CoFCl (P21/m) by DFT-LDA → net magnetic moment 1.0 μB per atom